r²SCAN+rVV10 run on SrMgTe2 (I4/mcm, No. 140) finished: shear modulus G = 21 GPa, E-modulus = 54 GPa
r²SCAN+rVV10 run on MgSb2Te4 (Fd-3m, No. 227) finished: net magnetic moment μ = 0.00 Bohr magnetons per atom